Crystal	Symmetry	Method	Cell volume per atom [Å³/atom]
ordered AlSb₀.₇₅P₀.₂₅	P4̄3m, No. 215	GGA-PBEsol	27